## wurtzite AlN [P63mc], B on Al's site next to Ge on Al's site, charge 0, spin 1/2, about C1 symmetry, nucleus: N with 1 B at 1.58 Å, 2 Al at 1.93 to 1.95 Å and 1 Ge at 2.08 Å, 2.08 Å from the atom with the most spin
PBEsol on HSE06 geometries results
remark: this charge is never the stable one
isotropic ¹⁴N hyperfine coupling a: 86.6 MHz
axial ¹⁴N hyperfine coupling b (A∥ = a + 2b): 9.23 MHz
quadrupole coupling eQVzz/h of ¹⁴N: -1.15 MHz
net spin on the atom (in its Voronoi cell): 0.193 electrons

## h-BN [P6_3/mmc], nearest-neighbor Be_{B}–V_{N} pair, at the measured lattice, charge -1, spin 1/2, about C2v symmetry, nucleus: N with 3 B at 1.44 to 1.45 Å, 3.35 Å from the atom with the most spin, mean of 4 alike
PBEsol on HSE06 geometries results
isotropic ¹⁴N hyperfine coupling a: 1.74 MHz
axial ¹⁴N hyperfine coupling b (A∥ = a + 2b): 0.40 MHz
quadrupole coupling eQVzz/h of ¹⁴N: 0.11 MHz
net spin on the atom (in its Voronoi cell): 0.010 electrons

## alpha-GaN, nearest-neighbor Cd_{Ga}–Fe_{Ga} pair, charge 0, spin 2, about C1 symmetry, nucleus: N with 3 Ga at 1.95 to 1.97 Å and 1 Fe at 1.96 Å, 1.96 Å from the atom with the most spin
r²SCAN on HSE06 geometries results
remark: in a test radical the isotropic part was over 25% off the all-electron value
isotropic ¹⁴N hyperfine coupling a: 8.54 MHz
axial ¹⁴N hyperfine coupling b (A∥ = a + 2b): 1.48 MHz